Simulation summary

Calculations on the neutral I vacancy (next to 2 Mg and 1 V) in a sheet of I4MgV (36-atom cell) with HSEsol yield a calculated widest gap near the Fermi level of 1.427 eV, a calculated gap between filled and empty levels of 1.427 eV, a net spin moment of the cell of 19 μB and a largest spin moment on one atom of 2.975 μB.
With LDA, we obtain for a (0 1 0)-oriented GeO4Si surface (Cmmm, no. 65) (9.2 Å film) a surface energy of 1.48 J/m2.
Calculations on a neutral Sc antisite on the Ru site in NbRhRuSc (F-43m, no. 216) (32-atom cell, from the pure elements) with vdW-DF2 (remark: doubtful: it includes the strain energy of another functional's geometry) yield a formation energy of 2.21 eV.
With r²SCAN, we obtain for CdPb4S3Te2 (Immm, no. 71) an electron effective mass of 0.20 m_e.
Calculations on the neutral Ru vacancy (next to 7 Al, 1 P and 6 Ru) in Al5PRu6 (Immm, no. 71) (24-atom cell, from the pure elements) with optB88-vdW (remark: doubtful: it includes the strain energy of another functional's geometry) yield a formation energy of 1.37 eV.
With PBEsol, we obtain for a neutral Sn vacancy (next to 1 Se and 5 Te) in Sn2Ge4SeTe5 (P1) (24-atom cell) a mean outward shift of the defect site's first shell of neighbours of -0.079 Å and a largest shift of a host atom of 0.323 Å.
Calculations on Ga3Mn (P42/mnm, no. 136) with LDA yield a density of states within about 0.4 eV of the Fermi level of 0.511 states/eV per atom, a spin polarisation near the Fermi level of 12.92 % and a largest spin moment on one atom of 0.638 μB.
With r²SCAN, we obtain for a (0 0 1)-oriented MoSi2 surface (Pnma, no. 62) (8.4 Å film) a mean distance to the nearest neighbour of 2.483 Å, a distance between the film's outermost nuclei of 6.871 Å and a shortest distance between two atoms of 2.439 Å.